Simulation summary

With PET-OMat-S (machine-learned potential), we obtain for Nb2Mn in I4/mmm an average volume per atom of 16 A^3/atom.